{"formula": "a-InGaZnO4 obtained at a quenching rate of 3 K ps⁻¹", "case": "In atom (with a share of the trapped electrons; neighbours O at 2.13, 2.15, 2.18 and 2.53 Å; nearest metal In at 2.82 Å; 3.31 Å from the defect) at interstitial H (charge -1; as a hydroxyl; nearest metals In at 2.3 Å, Ga at 2.5 Å, In at 2.5 Å, Ga at 2.8 Å and Zn at 3.0 Å)", "xc": "HSE06 on r2SCAN geometries", "remark": "such values missed their lab check, which had only other elements; a learned potential made the glass; metals trap two of the electrons, and in HSE06 such forms are almost never as stable as charge +1", "C_Q(¹¹⁵In) [MHz]": 397, "asymmetry parameter of the nuclear quadrupole interaction": 0.40}
{"formula": "amorphous In-Ga-Zn oxide (In:Ga:Zn = 2:1:1)", "case": "In atom (bonded to 5 O; 2.84 Å from the defect) at interstitial H (charge -1; as a hydroxyl; nearest metals Zn at 2.5 Å, Zn at 2.6 Å, Ga at 2.7 Å, In at 2.8 Å and Ga at 3.0 Å)", "xc": "HSE06 on r2SCAN geometries", "remark": "such values missed their lab check, which had only other elements; a learned potential made the glass; the structure isn't a minimum in HSE06; metals trap two of the electrons, and in HSE06 such forms are almost never as stable as charge +1; includes a lasting rearrangement of the glass; the sign means little, as η is near 1", "C_Q(¹¹⁵In) [MHz]": -265}
{"formula": "amorphous In-Ga-Zn oxide (In:Ga:Zn = 3:1:2)", "case": "In atom (bonded to 6 O; 3.82 Å from the defect) at interstitial H (charge -1; as H on metal; nearest metals Ga at 1.8 Å, In at 1.8 Å, Zn at 2.9 Å, In at 3.0 Å and In at 3.3 Å)", "xc": "r²SCAN", "remark": "such values missed their lab check, which had only other elements; a learned potential made the glass; usually not the lowest form at this charge", "C_Q(¹¹⁵In) [MHz]": 182, "asymmetry parameter of the nuclear quadrupole interaction": 0.85}
{"formula": "amorphous mixed oxide of indium, gallium and zinc in the atomic proportions 2:1:2", "case": "In atom (bonded to 5 O at 2.05 to 2.33 Å), undefected host, quenched structure no. 3", "xc": "LAK on r2SCAN geometries", "remark": "such values missed their lab check, which had only other elements; a learned potential made the glass", "C_Q(¹¹⁵In) [MHz]": -288}